With SevenNet-l3i5 (machine-learned potential), we obtain for Fe5Co4Pt in P4/mmm a formation energy from the elements of -0.12 eV per atom.
With PBE, we obtain for Ti₂V₂Si₃Pd in Pm a formation energy from the elements of -0.46 eV per atom.
With PBEsol, we obtain for SnInLiO₄ in Pmc2₁ (remark: doubtful: it includes the strain energy of another functional's geometry) a formation energy from the elements of -1.78 eV per atom.
With MACE-MPA-0 (machine-learned potential), we obtain for Ni₁₂Mo₂NbTa in Pmm2 a formation energy from the elements of -0.21 eV per atom.
Calculations on ReHfS₂Se₂ in P3m1 with PBE+D3(BJ) yield a formation energy from the elements of -0.76 eV per atom.
Calculations on PbMg₂GeO₄ in Cm with rev-vdW-DF2 yield a formation energy from the elements of -1.97 eV per atom.
With PBE+rVV10L, we obtain for Ni2GeSi in P21 (remark: doubtful: it includes the strain energy of another functional's geometry) a formation energy from the elements of -0.29 eV per atom.
Calculations on Nb₂HfFeO₈ in P2 with PBE+U yield a formation energy from the elements of -3.05 eV per atom.